hybrid DFT (HSE06) gives Na2YMnSe4 (No. 10) a calculated band gap E_g of 0.00 eV.
r2SCAN+U predicts that Ca2MnO3 (No. 139) has a calculated band gap E_g of 3.12 eV.
r2SCAN+rVV10 predicts that C24H20CuN14O6 (No. 2) has a calculated band gap E_g of 1.74 eV.
hybrid DFT (HSE06) predicts that AuSbCl6 (No. 2) has a calculated band gap E_g of 1.88 eV.
hybrid DFT (HSE06) gives LiBeAs (No. 129) a calculated band gap E_g of 1.58 eV.
DFT (r2SCAN) predicts that BaSr2IrO6 (No. 14) has a calculated band gap E_g of 1.04 eV.
DFT (r2SCAN) gives RaTc2O8 (No. 12) a calculated band gap E_g of 3.62 eV.
hybrid DFT (HSE06) gives LiCa2AcSe4 (P2/m) a calculated band gap E_g of 2.32 eV.
hybrid DFT (HSE06) gives Kurrol's salt (sodium metaphosphate) (No. 14) a calculated band gap E_g of 7.06 eV.
hybrid DFT (HSE06) gives NbSe2I2 (No. 12) a calculated band gap E_g of 1.79 eV.
hybrid DFT (HSE06) predicts that La2MgS3 (P-3m1) has a calculated band gap E_g of 0.00 eV.
hybrid DFT (HSE06) predicts that Ag4ICl8 (No. 12) has a calculated band gap E_g of 0.00 eV.